Simulation summary

[PBE] YInN2 (P4/mmm): formation energy = -0.67 eV/atom
[PBEsol] 211 MAX phase Nb2AlC: formation energy = -0.60 eV/atom
[PBE+D3(BJ)] Na2PbO2 (sodium plumbite) (P212121) (remark: doubtful: it includes the strain energy of another functional's geometry): formation energy = -1.34 eV/atom
[rSCAN] FeCuSi2 (Pmn21) (remark: doubtful: it includes the strain energy of another functional's geometry): formation energy = -0.07 eV/atom
[r2SCAN] Ta2Nb3N5 (Amm2) (remark: doubtful: it includes the strain energy of another functional's geometry): formation energy = -1.37 eV/atom
[PBE] HgZnTe2 (P-4m2): formation energy = -0.30 eV/atom
[PBE] Li3CoF6 (R-3): formation energy = -2.50 eV/atom
[SevenNet-l3i5 (machine-learned potential)] TaNbC (P3m1): formation energy = -0.58 eV/atom
[PBE] Sc5Mn4Si6 (Immm): formation energy = -0.63 eV/atom
[PBE] InGaPAs (R3m): formation energy = -0.29 eV/atom
[MACE-MPA-0 (machine-learned potential)] Co2Ni3Si10 (I4/mmm): formation energy = -0.43 eV/atom
[PBEsol] RbHf2PCl6 (P4/mmm): formation energy = -0.97 eV/atom